First-principles data

Formula, Symmetry, Method, Result
Zr₃Mn₂Au, "P4/mmm, No. 123", r2SCAN with spin–orbit coupling, orbital magnetic moment of manganese with spins along c -0.005 μ_B; orbital moment per Mn atom (M ∥ a) 0.000 μ_B
BaAg₂SiSe₃S, "P1, No. 1", r2SCAN+rVV10, "RMS atomic displacement (Si, a axis, 298 K) 0.099 Å; rms displacement of Si along the b axis at 298 K 0.102 Å; r.m.s. amplitude of thermal vibration of Si along the c-axis at T = 298 K 0.101 Å; RMS atomic displacement (Se, a axis, 298 K) 0.118 Å; rms displacement of Se along the b axis at 298 K 0.114 Å; r.m.s. amplitude of thermal vibration of Se along the c-axis at T = 298 K 0.115 Å"
ZnInAlTeSe3, P1, r2SCAN+rVV10, "RMS atomic displacement (Zn, a axis, 298 K) 0.121 Å; rms displacement of Zn along the b axis at 298 K 0.119 Å; r.m.s. amplitude of thermal vibration of Zn along the c-axis at T = 298 K 0.122 Å; RMS atomic displacement (In, a axis, 298 K) 0.118 Å; rms displacement of In along the b axis at 298 K 0.118 Å; r.m.s. amplitude of thermal vibration of In along the c-axis at T = 298 K 0.106 Å"
LaNiAu₂, "Cmcm, No. 63", r²SCAN, principal component of the electric field gradient at the gold site -7.12 ×10²¹ V/m²; Au-site field-gradient asymmetry parameter 0.35; magnitude of e²qQ/h at the Au site 94.2 MHz; highest-frequency Au NQR line 48.0 MHz